DFT results

PtLi2TeSe5 (P21/c) (no spin) was studied in r2SCAN, where its mean atomic volume equals 21.8 Å^3/atom. Within r2SCAN, Y3Rh2Ge (C2/c) is found to have a mean atomic volume of 21.9 Å^3/atom. Within r2SCAN, Zn2N (P-3) is found to have a mean atomic volume of 12.5 Å^3/atom. Within r2SCAN, WRuCu2O6 (R-3) is found to have a mean atomic volume of 10.4 Å^3/atom. InPdMgSb3 (P21) was studied in r²SCAN+rVV10, where its mean atomic volume equals 25.0 Å^3/atom. RuCa3O5 (P-1) was studied in r2SCAN, where its mean atomic volume equals 13.0 Å^3/atom. SnGaSbSe5 (P3m1) was studied in r²SCAN+rVV10, where its mean atomic volume equals 26.4 Å^3/atom. Pd3RuP5 (Pc) was studied in r²SCAN+rVV10, where its mean atomic volume equals 15.6 Å^3/atom. Within r²SCAN+U, Ni3ZrO5 (Pmma) is found to have a mean atomic volume of 10.9 Å^3/atom. ZrNiAs2 (I-42d) was studied in r2SCAN, where its mean atomic volume equals 17.3 Å^3/atom. Mg4BAsSe4 (Pca21) was studied in r²SCAN+rVV10, where its mean atomic volume equals 19.6 Å^3/atom. Within r²SCAN+rVV10, MoAu2Pd2Te5 (Cmcm) is found to have a mean atomic volume of 22.8 Å^3/atom. Cs2KMnH6 (I4/mmm) was studied in r2SCAN, where its mean atomic volume equals 18.3 Å^3/atom. CrVZr2As2 (Pmc21) was studied in r2SCAN, where its mean atomic volume equals 16.8 Å^3/atom. AuCu4PO4 (P-1) was studied in r²SCAN+rVV10, where its mean atomic volume equals 12.6 Å^3/atom. Yb2MgF6 (Cmce) was studied in r2SCAN, where its mean atomic volume equals 12.7 Å^3/atom.